{"formula": "osmium beryllium boride OsBe₂B₂", "sg": "Pa-3, #205", "xc": "PBE", "mass density [g/cm^3]": 8.61, "energy relative to competing phases [meV per atom]": 479, "cohesive energy per atom [eV/atom]": 5.40, "total DOS at the Fermi energy [per eV per atom]": 0.54}
{"formula": "barium nickel cobalt oxide Ba₂NiCoO₆", "sg": "P-3m1, #164", "xc": "r2SCAN", "mass density [g/cm^3]": 6.12, "energy relative to competing phases [meV per atom]": 5, "cohesive energy per atom [eV/atom]": 5.05}